## Li2NbBiO6 in #148, Sn_Bi defect, 14.3% Sn
DFT (PBEsol) results
lattice constant a: 5.208 Å
lattice constant c: 14.28 Å
mean distance from the doped site to its 6 nearest neighbours: 2.069 Å
change in volume per atom: -0.360 %

## fcc nickel, (111) surface plane, 16.3 Å film
DFT-LDA results
density of states within about 0.2 eV of the Fermi level: 1.883 states/eV per atom
spin polarisation near the Fermi level: -80.62 %
largest spin moment on one atom: 0.653 μB

## TiSiN2O in #9, (010) surface plane, 8.7 Å film
MACE-MPA-0+D3(BJ) (machine-learned potential) results
surface energy: 1.55 J/m²

## In4Sb3As in P-43m
DFT-LDA results
remark: doubtful: it includes the strain energy of another functional's geometry
energy of mixing from InSb and InAs in the F-43m structure: 14.82 meV/atom